Simulation summary

With r²SCAN+U, we obtain for Y2CoAlO6 (space group R-3) a net spin moment of 0.0 μB/atom.
With r²SCAN+rVV10, we obtain for CaMn2Bi2 (space group P-3m1, No. 164) an electron DOS mass of 3.01 m_e, a lightest principal electron mass of 0.75 m_e, an electron effective mass in the heaviest direction of 2.09 m_e, a splitting between the lowest and next conduction bands at the conduction band minimum of 0.75 eV, a hole density-of-states effective mass of 0.74 m_e and a hole effective mass in the lightest direction of 0.29 m_e.
With r²SCAN+rVV10, we obtain for Cs2ThCl6 (space group P-3m1, No. 164) a pressure derivative of the average refractive index (dn/dP) of 36.29 10⁻³ per GPa, a max. stress optical coefficient (SOC) of 9.7 per TPa, a largest longitudinal-mode acousto-optic figure of merit of 24.24 10⁻¹⁵ s³/kg and a largest Brillouin scattering figure of merit n⁷p²/ρv of 260.3 10⁻⁹ m² s/kg.
Calculations on KAs4O6I (space group P6/mmm) with r²SCAN+rVV10 yield a heat of formation of -1.4 eV per atom.
With DFT (r2SCAN), we obtain for Ca2Pt2Be (space group Immm, No. 71) a heat of formation of -0.9 eV per atom.
Calculations on LiBaIrH6 (space group R3m, No. 160) with DFT (r2SCAN) yield a V/N of 13 Å3/atom.
With r²SCAN+rVV10, we obtain for LuIn5P6S24 (space group C2, No. 5) (non-spin-polarized) a calculated bandgap energy of 2.4 eV.
With DFT (r2SCAN), we obtain for YRhSi3 (space group I4mm) a logarithmic average phonon frequency ω_log in r2SCAN of 20.1 meV, a clean-limit London penetration depth (r2SCAN) of 54 nm, an intrinsic coherence length ξ0 from r²SCAN of 450 nm, a relative width of the superconducting gap distribution on the Fermi surface (r2SCAN functional) of 56 % and a twice the first moment of the Eliashberg function α²F(ω) in r2SCAN of 334 meV².
Calculations on TlPO3 (space group P-421c) with r²SCAN+rVV10 yield a heat of formation of -2.0 eV per atom.
With r²SCAN+rVV10, we obtain for Li2PbS2 (space group P-3m1, No. 164) a D_calc of 4.74 g/cm3, an energy above the convex hull of competing phases of 31 meV atom⁻¹ and an energy of cohesion of 3.64 eV per atom.
Calculations on HfReSi (space group P-62m, No. 189) with rev-vdW-DF2 yield a V/N of 16 Å3/atom.
Calculations on NiCuBe2 (space group P4/mmm, No. 123) with DFT (r2SCAN) yield a D_calc of 6.37 g/cm3, an energy of cohesion of 4.31 eV per atom and a density of states at the Fermi energy of 0.31 per eV per atom.